SrFI [P4/nmm] by WC => conduction-band effective mass 0.37 mₑ
CdHgZn<sub>2</sub>S<sub>4</sub> [P3m1, No. 156] by PBEsol+D3(BJ) => conduction-band effective mass 0.12 mₑ
GeSi2N4 [P21/m] by vdW-DF-C09 => conduction-band effective mass 0.49 mₑ
CdZn4S5 [R3m] by DFT-PBEsol => conduction-band effective mass 0.16 mₑ
HfTiO4 [Pc], +0.5% uniaxial strain along [100] by DFT-PBE (remark: doubtful: the differences between the cells may be largely numerical noise or rounding) => conduction-band effective mass 2.01 mₑ
BiSbTe<sub>3</sub>, 2D sheet by DFT-PBE => conduction-band effective mass 0.09 mₑ
As<sub>2</sub>Te<sub>3</sub>, 2D sheet by WC => conduction-band effective mass 0.11 mₑ
GaYBN<sub>3</sub> [P3m1, No. 156] by DFT (r2SCAN) => conduction-band effective mass 0.24 mₑ
Ca<sub>3</sub>BiPO<sub>8</sub> [R3m, No. 160] by LAK => conduction-band effective mass 0.34 mₑ
W<sub>2</sub>S<sub>3</sub>Se [P3m1, No. 156] by DFT (r2SCAN) => conduction-band effective mass 0.45 mₑ
MgTiGeO<sub>5</sub> [Amm2, No. 38], (010) biaxial strain, ε = +2.4% by DFT-PBEsol => conduction-band effective mass 0.99 mₑ
TaVMoO<sub>8</sub> [Cm, No. 8], uniaxial strain ε = +1% along [001] by r2SCAN+rVV10 => conduction-band effective mass 1.27 mₑ